DFT results

PdIn [Pm-3m, cubic], -1% (111) biaxial strain; WC; DOS within ~0.2 eV of EF: 0.343 states/eV per atom; mean carrier speed at the Fermi energy: 10.13 10⁵ m/s; strain energy Es: 2.352 meV/atom; average in-plane stress (tensile positive): -2.255 GPa